With r²SCAN, we obtain for an O atom (bonded to 1 In and 3 Zn; 3.74 Å from the defect) at an O vacancy (charge +2; the missing O was bonded to 2 In and 2 Zn; nearest metals Zn at 2.1 Å, In at 2.2 Å, In at 2.6 Å, Zn at 2.8 Å and Zn at 3.1 Å) in amorphous phase of In-Ga-Zn-O with 5:1:6 cation stoichiometry (remark: not checked against measurements; a learned potential made the glass; without the cell's charged background, about 0.2 eV higher per unit of positive charge; with the core hole its sign may differ) an initial-state chemical shift of the O 1s binding energy from its mean in the defect-free film of 0.36 eV and an initial-state chemical shift of the O 1s XPS binding energy from the same atom's defect-free value of 0.17 eV. Calculations on an O atom (bonded to 1 In and 2 Zn; to 3 In and 1 Zn without the defect; 1.86 Å from the defect) at an O vacancy (charge +2; the missing O was bonded to 3 In and 1 Zn; nearest metals Zn at 2.1 Å, In at 2.5 Å, In at 2.6 Å, In at 2.8 Å and Zn at 3.1 Å) in amorphous phase of In-Ga-Zn-O with 5:1:3 cation stoichiometry with r²SCAN (remark: not checked against measurements; a learned potential made the glass; includes a lasting rearrangement of the glass; without the cell's charged background, about 0.2 eV higher per unit of positive charge; with the core hole its sign may differ) yield an initial-state chemical shift of the O 1s binding energy from its mean in the defect-free film of -0.29 eV and an initial-state chemical shift of the O 1s XPS binding energy from the same atom's defect-free value of -0.34 eV. With r²SCAN, we obtain for an O atom (bonded to 3 In and 1 Ga; 3.72 Å from the defect) at an O vacancy (charge +2; the missing O was bonded to 3 In; nearest metals In at 2.3 Å, In at 2.6 Å, Ga at 2.9 Å, In at 3.3 Å and Ga at 3.4 Å) in amorphous oxide of In and Ga in the atomic ratio 2:1 (remark: not checked against measurements; a learned potential made the glass; without the cell's charged background, about 0.2 eV higher per unit of positive charge; with the core hole its sign may differ) an initial-state chemical shift of the O 1s binding energy from its mean in the defect-free film of -0.02 eV and an initial-state chemical shift of the O 1s XPS binding energy from the same atom's defect-free value of -0.11 eV. Calculations on an O atom (bonded to 1 Ga and 2 Zn; 3.06 Å from the defect) at an O vacancy holding one H (charge -1; as H on metal; the missing O was bonded to 3 Ga; nearest metals Ga at 1.5 Å, Ga at 2.0 Å, Zn at 2.7 Å, Ga at 2.8 Å and Zn at 3.4 Å) in amorphous oxide of Ga and Zn in the atomic ratio 2:1 with r²SCAN (remark: not checked against measurements; a learned potential made the glass; metals trap two of the electrons; without the cell's charged background, about 0.2 eV higher per unit of positive charge; with the core hole its sign may differ) yield an initial-state chemical shift of the O 1s binding energy from its mean in the defect-free film of -0.83 eV and an initial-state chemical shift of the O 1s XPS binding energy from the same atom's defect-free value of -0.38 eV. Calculations on an O atom (bonded to 4 In; 3.59 Å from the defect) at an O vacancy (charge +2; the missing O was bonded to 3 In; nearest metals In at 2.1 Å, In at 2.1 Å, In at 2.7 Å, Zn at 3.0 Å and In at 3.8 Å) in amorphous oxide of In and Zn in the atomic ratio 5:1 with r²SCAN (remark: not checked against measurements; a learned potential made the glass; without the cell's charged background, about 0.2 eV higher per unit of positive charge; with the core hole its sign may differ) yield an initial-state chemical shift of the O 1s binding energy from its mean in the defect-free film of 0.43 eV and an initial-state chemical shift of the O 1s XPS binding energy from the same atom's defect-free value of 0.40 eV. Calculations on an O atom (bonded to 3 Ga; 3.64 Å from the defect) (the higher in shift of 2 such) at an O vacancy holding two H (charge +2; as one H on metal and a hydroxyl; the missing O was bonded to 3 Ga; nearest metals Ga at 1.9 Å, Ga at 2.3 Å, Ga at 2.5 Å, Ga at 2.7 Å and Ga at 2.9 Å) in amorphous-phase Ga2O3 with r²SCAN (remark: not checked against measurements; a learned potential made the glass; without the cell's charged background, about 0.2 eV higher per unit of positive charge; with the core hole its sign may differ) yield an initial-state chemical shift of the O 1s binding energy from its mean in the defect-free film of 0.07 eV and an initial-state chemical shift of the O 1s XPS binding energy from the same atom's defect-free value of 0.19 eV. With r²SCAN, we obtain for an O atom (bonded to 4 Zn; 2.54 Å from the defect) at an O vacancy holding two H (charge 0; as two H on metals; the missing O was bonded to 4 Zn; nearest metals Zn at 1.7 Å, Zn at 2.0 Å, Zn at 2.1 Å, Zn at 2.6 Å and In at 3.1 Å) in amorphous In-Zn oxide (In:Zn = 1:5) (remark: not checked against measurements; a learned potential made the glass; with the core hole its sign may differ) an initial-state chemical shift of the O 1s binding energy from its mean in the defect-free film of 0.07 eV and an initial-state chemical shift of the O 1s XPS binding energy from the same atom's defect-free value of 0.24 eV. With r²SCAN, we obtain for an O atom (bonded to 1 Ga and 3 Zn; 2.62 Å from the defect) at an O vacancy (charge 0; the missing O was bonded to 2 Ga and 1 Zn; nearest metals Ga at 1.3 Å, Ga at 1.5 Å, Zn at 2.6 Å, Zn at 3.1 Å and Zn at 3.1 Å) in amorphous oxide of Ga and Zn in the atomic ratio 1:5 (remark: not checked against measurements; a learned potential made the glass; with the core hole its sign may differ) an initial-state chemical shift of the O 1s binding energy from its mean in the defect-free film of 0.14 eV and an initial-state chemical shift of the O 1s XPS binding energy from the same atom's defect-free value of -0.01 eV. With r²SCAN, we obtain for an O atom (bonded to 3 In and 1 Ga; 3.23 Å from the defect) at an O vacancy holding one H (charge -1; as H on metal; the missing O was bonded to 1 In and 2 Zn; nearest metals Zn at 1.8 Å, In at 1.9 Å, Zn at 1.9 Å, In at 3.1 Å and Ga at 3.5 Å) in amorphous phase of In-Ga-Zn-O with 3:1:2 cation stoichiometry (remark: not checked against measurements; a learned potential made the glass; it may ionize in a larger cell; metals trap two of the electrons, and in HSE06 such forms are almost never as stable as charge +1; without the cell's charged background, about 0.2 eV higher per unit of positive charge; with the core hole its sign may differ) an initial-state chemical shift of the O 1s binding energy from its mean in the defect-free film of -0.01 eV and an initial-state chemical shift of the O 1s XPS binding energy from the same atom's defect-free value of 0.03 eV. Calculations on an O atom (bonded to 2 In and 2 Ga; to 2 In and 1 Ga without the defect; 3.20 Å from the defect) at interstitial H (charge -1; as H on metal; nearest metals Ga at 1.8 Å, In at 1.9 Å, Ga at 2.2 Å, Ga at 3.2 Å and Ga at 3.3 Å) in amorphous phase of In-Ga-Zn-O with 1:4:1 cation stoichiometry with r²SCAN (remark: not checked against measurements; a learned potential made the glass; usually not the lowest form at this charge; includes a lasting rearrangement of the glass; without the cell's charged background, about 0.2 eV higher per unit of positive charge; with the core hole its sign may differ) yield an initial-state chemical shift of the O 1s binding energy from its mean in the defect-free film of 0.05 eV and an initial-state chemical shift of the O 1s XPS binding energy from the same atom's defect-free value of -0.24 eV. With r²SCAN, we obtain for an O atom (bonded to 3 Ga; 2.63 Å from the defect) at an O vacancy with one H 2.4 Å away (charge -1; as H on metal; the missing O was bonded to 1 In and 2 Ga; the metals nearest to the vacant site are Ga at 1.3 Å, In at 1.9 Å, Ga at 2.2 Å, Ga at 3.6 Å and In at 3.6 Å) in amorphous oxide of In and Ga in the atomic ratio 1:1 (remark: not checked against measurements; a learned potential made the glass; metals trap two of the electrons, and in HSE06 such forms are almost never as stable as charge +1; without the cell's charged background, about 0.2 eV higher per unit of positive charge; with the core hole its sign may differ) an initial-state chemical shift of the O 1s binding energy from its mean in the defect-free film of 0.38 eV and an initial-state chemical shift of the O 1s XPS binding energy from the same atom's defect-free value of 0.42 eV. With r²SCAN, we obtain for an O atom (neighbours Ga at 1.91 Å (which has 4 O), Zn at 1.92 Å (4 O), Zn at 1.98 Å (4 O), Zn at 2.17 Å (4 O); 3.84 Å from the defect) at an O vacancy (charge 0; the missing O was bonded to 2 Ga and 1 Zn; nearest metals Ga at 1.5 Å, Ga at 1.7 Å, Ga at 3.5 Å, Ga at 3.6 Å and Zn at 3.6 Å) in amorphous oxide of Ga and Zn in the atomic ratio 1:1 (remark: not checked against measurements; a learned potential made the glass; includes a lasting rearrangement of the glass; with the core hole its sign may differ) an initial-state chemical shift of the O 1s binding energy from its mean in the defect-free film of -0.14 eV and an initial-state chemical shift of the O 1s XPS binding energy from the same atom's defect-free value of 0.36 eV. With r²SCAN, we obtain for an O atom (neighbours Ga at 1.81 Å (which has 4 O), Zn at 1.93 Å (4 O), Ga at 2.21 Å (5 O); 2.85 Å from the defect) at interstitial H (charge -1; as H on metal; nearest metals Zn at 1.6 Å, Zn at 1.7 Å, Ga at 2.7 Å, Zn at 3.0 Å and Ga at 3.5 Å) in amorphous oxide of Ga and Zn in the atomic ratio 1:2 (remark: not checked against measurements; a learned potential made the glass; usually not the lowest form at this charge; includes a lasting rearrangement of the glass; without the cell's charged background, about 0.2 eV higher per unit of positive charge; with the core hole its sign may differ) an initial-state chemical shift of the O 1s binding energy from its mean in the defect-free film of -0.73 eV and an initial-state chemical shift of the O 1s XPS binding energy from the same atom's defect-free value of -1.12 eV. With r²SCAN, we obtain for an O atom (bonded to 2 In, 1 Ga and 1 Zn; 3.53 Å from the defect) at an O vacancy with one H 4.3 Å away (charge -1; as H on metal; the missing O was bonded to 2 In and 2 Zn; the metals nearest to the vacant site are In at 1.7 Å, Zn at 1.9 Å, Zn at 2.0 Å, Zn at 2.6 Å and Zn at 3.3 Å) in amorphous phase of In-Ga-Zn-O with 1:1:2 cation stoichiometry (remark: not checked against measurements; a learned potential made the glass; it may ionize in a larger cell; metals trap two of the electrons, and in HSE06 such forms are almost never as stable as charge +1; includes a lasting rearrangement of the glass; without the cell's charged background, about 0.2 eV higher per unit of positive charge; with the core hole its sign may differ) an initial-state chemical shift of the O 1s binding energy from its mean in the defect-free film of 0.34 eV and an initial-state chemical shift of the O 1s XPS binding energy from the same atom's defect-free value of -0.03 eV. With r²SCAN, we obtain for an O atom (bonded to 3 In and 1 Zn; 3.98 Å from the defect) at interstitial H (charge +1; as a hydroxyl; nearest metals Ga at 2.5 Å, In at 2.6 Å, In at 2.8 Å, In at 3.1 Å and In at 3.3 Å) in amorphous phase of In-Ga-Zn-O with 3:2:1 cation stoichiometry (remark: not checked against measurements; a learned potential made the glass; without the cell's charged background, about 0.2 eV higher per unit of positive charge; with the core hole its sign may differ) an initial-state chemical shift of the O 1s binding energy from its mean in the defect-free film of 0.43 eV and an initial-state chemical shift of the O 1s XPS binding energy from the same atom's defect-free value of 0.03 eV. With r²SCAN, we obtain for an O atom (bonded to 2 In and 2 Ga; 3.93 Å from the defect) at interstitial H (charge +1; as a hydroxyl; nearest metals Ga at 2.5 Å, Ga at 2.6 Å, Ga at 2.8 Å, Ga at 2.9 Å and In at 3.1 Å) in amorphous In-Ga oxide (In:Ga = 1:2) (remark: not checked against measurements; a learned potential made the glass; includes a lasting rearrangement of the glass; without the cell's charged background, about 0.2 eV higher per unit of positive charge; with the core hole its sign may differ) an initial-state chemical shift of the O 1s binding energy from its mean in the defect-free film of 0.11 eV and an initial-state chemical shift of the O 1s XPS binding energy from the same atom's defect-free value of -0.13 eV. With r²SCAN, we obtain for an O atom (bonded to 1 In and 2 Ga; 3.43 Å from the defect) at interstitial H (charge -1; as H on metal; nearest metals Ga at 1.7 Å, Ga at 1.8 Å, Ga at 2.7 Å, Ga at 3.2 Å and Ga at 3.2 Å) in amorphous oxide of In and Ga in the atomic ratio 1:5 (remark: not checked against measurements; a learned potential made the glass; usually not the lowest form at this charge; without the cell's charged background, about 0.2 eV higher per unit of positive charge; with the core hole its sign may differ) an initial-state chemical shift of the O 1s binding energy from its mean in the defect-free film of 0.72 eV and an initial-state chemical shift of the O 1s XPS binding energy from the same atom's defect-free value of 0.04 eV. Calculations on an O atom (bonded to 3 In; 2.79 Å from the defect) at an O vacancy holding one H (charge +1; as H on metal; the missing O was bonded to 3 In and 1 Zn; nearest metals In at 2.1 Å, Zn at 2.4 Å, In at 2.6 Å, In at 2.7 Å and In at 3.0 Å) in amorphous oxide of In and Zn in the atomic ratio 2:1 with r²SCAN (remark: not checked against measurements; a learned potential made the glass; includes a lasting rearrangement of the glass; without the cell's charged background, about 0.2 eV higher per unit of positive charge; with the core hole its sign may differ) yield an initial-state chemical shift of the O 1s binding energy from its mean in the defect-free film of -0.11 eV and an initial-state chemical shift of the O 1s XPS binding energy from the same atom's defect-free value of -0.01 eV. Calculations on an O atom (bonded to 1 In, 1 Ga and 1 Zn; 2.84 Å from the defect) at an O vacancy (charge +2; the missing O was bonded to 2 Ga and 2 Zn; nearest metals Ga at 1.7 Å, Zn at 2.1 Å, Ga at 2.5 Å, Zn at 2.7 Å and Ga at 3.1 Å) in low-density amorphous InGaZnO4 (4.75 g/cm³) with r²SCAN (remark: not checked against measurements; a learned potential made the glass; includes a lasting rearrangement of the glass; without the cell's charged background, about 0.2 eV higher per unit of positive charge; with the core hole its sign may differ) yield an initial-state chemical shift of the O 1s binding energy from its mean in the defect-free film of 0.21 eV and an initial-state chemical shift of the O 1s XPS binding energy from the same atom's defect-free value of 0.19 eV. With r²SCAN, we obtain for an O atom (bonded to 2 In, 1 Ga and 1 Zn; 3.57 Å from the defect) at an O vacancy (charge +2; the missing O was bonded to 2 In, 1 Ga and 1 Zn; nearest metals Zn at 2.2 Å, Ga at 2.3 Å, In at 2.5 Å, In at 2.5 Å and Ga at 3.2 Å) in amorphous In-Ga-Zn oxide (In:Ga:Zn = 4:1:1) (remark: not checked against measurements; a learned potential made the glass; includes a lasting rearrangement of the glass; without the cell's charged background, about 0.2 eV higher per unit of positive charge; with the core hole its sign may differ) an initial-state chemical shift of the O 1s binding energy from its mean in the defect-free film of 0.45 eV and an initial-state chemical shift of the O 1s XPS binding energy from the same atom's defect-free value of -0.10 eV. Calculations on an O atom (bonded to 1 In, 1 Ga and 1 Zn; 3.95 Å from the defect) at interstitial H (charge -1; as a hydroxyl; nearest metals Zn at 2.4 Å, Ga at 2.6 Å, Zn at 2.6 Å, Ga at 2.7 Å and Zn at 2.8 Å) in amorphous In-Ga-Zn oxide (In:Ga:Zn = 1:1:4) with r²SCAN (remark: not checked against measurements; a learned potential made the glass; the structure isn't a minimum in HSE06; it may ionize in a larger cell; metals trap two of the electrons, and in HSE06 such forms are almost never as stable as charge +1; includes a lasting rearrangement of the glass; without the cell's charged background, about 0.2 eV higher per unit of positive charge; with the core hole its sign may differ) yield an initial-state chemical shift of the O 1s binding energy from its mean in the defect-free film of -0.36 eV and an initial-state chemical shift of the O 1s XPS binding energy from the same atom's defect-free value of -0.23 eV. With r²SCAN, we obtain for an O atom (bonded to 1 In and 2 Zn; to 1 In and 3 Zn without the defect; 2.04 Å from the defect) at an O vacancy (charge +2; the missing O was bonded to 2 In and 2 Zn; nearest metals Zn at 2.1 Å, In at 2.3 Å, In at 2.3 Å, Zn at 2.4 Å and Zn at 3.5 Å) in amorphous phase of In-Ga-Zn-O with 2:1:3 cation stoichiometry (remark: not checked against measurements; a learned potential made the glass; without the cell's charged background, about 0.2 eV higher per unit of positive charge; with the core hole its sign may differ) an initial-state chemical shift of the O 1s binding energy from its mean in the defect-free film of -0.35 eV and an initial-state chemical shift of the O 1s XPS binding energy from the same atom's defect-free value of 0.06 eV. Calculations on an O atom (bonded to 1 In and 2 Ga; 2.97 Å from the defect) at an O vacancy holding two H (charge +2; as one H on metal and a hydroxyl; the missing O was bonded to 1 In and 2 Ga; nearest metals Ga at 1.8 Å, In at 2.2 Å, Ga at 2.5 Å, Ga at 3.4 Å and Ga at 3.8 Å) in amorphous phase of In-Ga-Zn-O with 2:3:1 cation stoichiometry with r²SCAN (remark: not checked against measurements; a learned potential made the glass; without the cell's charged background, about 0.2 eV higher per unit of positive charge; with the core hole its sign may differ) yield an initial-state chemical shift of the O 1s binding energy from its mean in the defect-free film of 0.05 eV and an initial-state chemical shift of the O 1s XPS binding energy from the same atom's defect-free value of 0.61 eV. With r²SCAN, we obtain for an O atom (bonded to 1 In, 2 Ga and 1 Zn; 3.11 Å from the defect) at an O vacancy (charge 0; the missing O was bonded to 2 Ga and 1 Zn; nearest metals Ga at 1.5 Å, Ga at 1.6 Å, Zn at 2.4 Å, Ga at 3.3 Å and Zn at 3.5 Å) in amorphous phase of In-Ga-Zn-O with 1:3:6 cation stoichiometry (remark: not checked against measurements; a learned potential made the glass; with the core hole its sign may differ) an initial-state chemical shift of the O 1s binding energy from its mean in the defect-free film of -0.32 eV and an initial-state chemical shift of the O 1s XPS binding energy from the same atom's defect-free value of -0.13 eV.